First-principles data

At the r²SCAN level, an N dangling bond bonded to three Ga, close to the interface of Si3N4 on polar GaN faces (0.8 Å into the GaN from interface 2, the N face, (000-1), of GaN against Si3N4, total charge 0, reaction: N-H + H′2 → N-H′ + HH′) (remark: one path at one site in one model; more than one step, with one saddle converged; not checked against measurements) shows an energy of the transition state relative to the neutral passivated site alone and H2 in the gas of 1.89 eV.
According to r2SCAN+rVV10//rev-vdW-DF2, the decomposition of chemisorbed or physisorbed SiHCl3 to surface-bound SiHCl2 and Cl on Ni/Si-terminated NiSi(111) (remark: the same calculation in rev-vdW-DF2 missed its lab check; a lower path, on which other bonds change too, may exist) has an activation barrier from the adsorbed reactant of 0.71 eV and an energy of the transition state relative to the gas-phase reactant of 0.28 eV.
According to rev-vdW-DF2//r2SCAN+rVV10, the reaction P2(g) → P2* (adsorption of a growth species) on H-covered InP(001)-2×2 (one H on each dimer, 1.39 nm² cell) (remark: not checked against measurements) has an adsorption energy (negative if bound) of -0.78 eV.
According to LAK on r2SCAN geometries, an O atom (bonded to 3 In and 1 Ga; 3.27 Å from the defect) at interstitial H (charge -1; as H on metal; nearest metals In at 1.9 Å, In at 1.9 Å, Ga at 2.7 Å, Zn at 3.0 Å and Zn at 3.0 Å) in amorphous In-Ga-Zn oxide (In:Ga:Zn = 3:1:1) (remark: such values missed their lab check; a learned potential made the glass; usually not the lowest form at this charge; includes a lasting rearrangement of the glass; the sign means little, as η is near 1) has a quadrupole coupling C_Q of ¹⁷O of 2.33 MHz.
According to r²SCAN, an ordered alloy with B on 1 of 4 Al sites in AlN in P63mc (wurtzite structure, neutral Al3BN4 cell of symmetry P3m1, B fills whole (0001) planes, in tension along [0001], other stresses relaxed) has a transverse strain (along [2-1-10], at 15% tensile strain) of -1.4 %, a transverse strain (along [2-1-10], at 17.5% tensile strain) of -1.3 % and a transverse strain (along [2-1-10], at 20% tensile strain) of -1.2 %.
At the r²SCAN level, H_i defect in amorphous In-Ga oxide, cation ratio In:Ga = 1:5 (q = -1, hydroxyl with O–Ga = 1.93 Å and O–In = 2.16 Å, next O at 1.74 Å from H) (remark: a learned potential made the glass; this method's wavenumbers just missed their lab check) shows a harmonic O-H stretch wavenumber of 3413 cm-1, a O-H bond length of 0.979 Å and a Bader charge of H of 0.62 e.
At the HSE06 level, Mg on Hf's site next to interstitial Cu in monoclinic HfO2 in P21/c (in its lowest form at each charge) (remark: the supercell may bias an open shell's anisotropy; not checked against measurements) shows a lowest principal value of the elastic dipole (positive if it expands the crystal) (charge 0) of 0.6 eV, a middle principal value of the elastic dipole (positive if it expands the crystal) (charge 0) of 3.9 eV and a highest principal value of the elastic dipole (positive if it expands the crystal) (charge 0) of 9.7 eV.
According to scalar-relativistic r2SCAN, an isolated neutral N–Al atom pair (unrestricted formalism, lowest electronic state obtained) (remark: spin-contaminated, so the true ground state's may differ) has a net number of unpaired spins (0.125 Å apart) of 0.00, a net number of unpaired spins (1.1 Å apart) of 0.00, a net number of unpaired spins (1.2 Å apart) of 0.00, a net number of unpaired spins (1.3 Å apart) of 0.00 and a net number of unpaired spins (1.4 Å apart) of 0.00.
According to r2SCAN+rVV10, one H2O molecule in amorphous HfSiO4 (at one cell's lowest site, centred 2.52 Å from the nearest atom of the undisturbed glass, closest contact H to O 2.16 Å) (remark: not checked against measurements; a learned potential made the glass; for the intact gas, which may also react with the glass) has a solution energy (from the free gas, negative if bound) of -1.40 eV and a zero-point correction to the solution energy of 0.10 eV.
At the r²SCAN level, the polar Pca2₁ phase of Hf0.5Zr0.5O2 with 6.25 cat.% Lu and 6.25 cat.% Ta (fully relaxed at zero stress, one Hf14Zr14Lu2Ta2O64 special quasirandom structure, uniform switching path that exchanges the polar and spacer layers) (remark: not checked against measurements) shows an energy of the reversed state relative to the start, with the dopants left in place of -1.8 meV per formula unit and a spontaneous polarization (half the charge switched along c) of 51.8 μC/cm².
At the ωB97M-V/SMD//B3LYP-D4 with 12 explicit outer waters level, [Fe(NH3)2(OH)(H2O)3]²⁺ in aqueous solution (oct., spin mult. 6) shows a total intrinsic atomic orbital charge on the outer waters of 0.40 e.
At the LAK on r2SCAN geometries level, a Ga atom (bonded to 5 O; 3.50 Å from the defect) at an O vacancy (charge +2; the missing O was bonded to 3 Ga; nearest metals Ga at 2.3 Å, Ga at 2.4 Å, Ga at 2.7 Å, Ga at 3.0 Å and Ga at 3.3 Å) in amorphous form of Ga2O3 (remark: such values missed their lab check; a learned potential made the glass) shows a quadrupole coupling C_Q of ⁷¹Ga of -16.8 MHz.
At the r2SCAN+rVV10 on rescaled PBEsol geometries level, the Mo impurity on the (111) surface of copper in No. 225 (unreconstructed (557) slab with close-packed, square-faceted ledges and 12.4 Å terraces, Mo as a ledge adatom, 1 per 7.6 Å of ledge) (remark: relaxed with another moment than this method's; a lower electronic state may be missing) shows a magnetic moment of Mo of 3.2 μB.
According to r²SCAN, an O atom (bonded to 2 Ga and 1 Zn; 2.58 Å from the defect) at an O vacancy holding one H (charge -1; as H on metal; the missing O was bonded to 2 Ga and 1 Zn; nearest metals Ga at 1.6 Å, Zn at 1.7 Å, Ga at 2.1 Å, Ga at 3.1 Å and Zn at 3.5 Å) in melt-quenched amorphous InGaZnO4 (quench rate 3 K/ps) (remark: such values missed their lab check; a learned potential made the glass; it may ionize in a larger cell; metals trap two of the electrons, and in HSE06 such forms are almost never as stable as charge +1) has a quadrupole coupling C_Q of ¹⁷O of 4.65 MHz and a field-gradient asymmetry η of 0.51.
According to a collision-limit estimate on ωB97M(2)//PBE0-D3(BJ), the gas-phase reaction SnF4(PMe3) → SnF4 + PMe3 (remark: not checked against measurements) has a log10 of an upper bound on the high-pressure rate constant in s⁻¹ (200 °C) of 3.6, a log10 of an upper bound on the high-pressure rate constant in s⁻¹ (300 °C) of 6.1 and a log10 of an upper bound on the high-pressure rate constant in s⁻¹ (400 °C) of 7.9.
According to HSE06+rVV10 on r2SCAN+rVV10 geometries, one Re atom on free-standing pristine monolayer 1H-MoSe2 (where it lands, in a periodic sheet of 81 atoms) has a highest filled level relative to the vacuum (on the atom's side) of -5.13 eV and a lowest empty level relative to the vacuum (on the atom's side) of -3.96 eV.
According to harmonic transition-state theory on r2SCAN+rVV10//rev-vdW-DF2, CH2NH2(ads) → CH2NH(ads) + H(ads) on the Ir(111) surface (remark: the same calculation in rev-vdW-DF2 missed its lab check on barriers) has a log10 of the forward rate constant in s⁻¹ (200 °C) of 0.9, a log10 of the forward rate constant in s⁻¹ (300 °C) of 3.1, a log10 of the forward rate constant in s⁻¹ (400 °C) of 4.6 and a log10 of the backward rate constant in s⁻¹ (300 °C, per site at unit coverages) of 2.9.
According to ωB97X-D3(BJ), gaseous HfCl2(OEt)⁺ (singlet, cation of: dichloro(ethoxo)hafnium) has a Hf-Cl distance (center to ligand) of 2.280 Å, a Hf-O distance of 1.830 Å, a Cl-Hf-Cl angle of 112 degrees and a Cl-Hf-O angle of 110 degrees.
At the RPBE//rev-vdW-DF2 level, a SiBr2Cl2 surface species on tetragonal MoSi2(110) with Mo and Si in the outermost layer (remark: the same calculation in rev-vdW-DF2 missed its lab check on binding energies) shows a harmonic free energy of adsorption at 10 Pa (200 °C) of 0.54 eV, a harmonic free energy of adsorption at 10 Pa (300 °C) of 0.80 eV and a harmonic free energy of adsorption at 10 Pa (400 °C) of 1.05 eV.
According to HSE06 ΔSCF on r2SCAN+rVV10 geometries, an O atom (in a molecule with no bond to the surface; bonded to C; one of 6 alike) of intact adsorbed W(CO)6 on amorphous SiO2 with a surface OH density of 4.1 nm⁻² (surface coverage 0.69 nm⁻²) (remark: its lab check passed, but had no case like this; one small patch, and a learned potential made the glass; the surface is metastable, as it has a lower form) has a core-level O 1s binding energy (from the vacuum level of the adsorbate-free surface, calibrated to one measured line) of 539.12 eV and a core-level O 1s binding-energy shift (relative to the substrate's own line) of 0.95 eV.
At the RPBE ΔSCF on r2SCAN+rVV10 geometries level, a Cl atom (bonded to 3 Mo of the surface) of reacted SiHCl3 (split into Cl2HSi (on O) and Cl (on Mo)) on Mo(110), with half a layer of O in threefold hollows (2×1) (coverage 0.89 per nm²) (remark: its lab check passed, but had no case like this; other products may be lower) shows a core-level Cl 2p3/2 binding energy (from the Fermi level, calibrated to one measured line) of 199.13 eV.
At the ωB97M-V/SMD//B3LYP-D4 with 12 explicit outer waters level, aqueous [B(HO2)2(OH)2]⁻ (tetrahedral, singlet, ligand bound by 2 O, protonated at O ×2; ligand, in any protonation state: peroxide) shows a total intrinsic atomic orbital charge on the outer waters of -0.22 e.
According to rev-vdW-DF2, Al(CH3)3I* → Al(CH3)2I* + CH3* on Al-terminated θ-CuAl2(001) (remark: this method puts whole depositions too far uphill) has a reaction energy (each species adsorbed separately) of -0.51 eV.
According to ωB97X-D3(BJ), the ligand redistribution HfCl4(g) + SiH2I2(g) → HfCl3I(g) + SiH2ClI(g) has a reaction entropy at 298 K and 1 bar of 14.5 J/(mol K) and a zero-point contribution to the reaction enthalpy of 0.8 kJ/mol.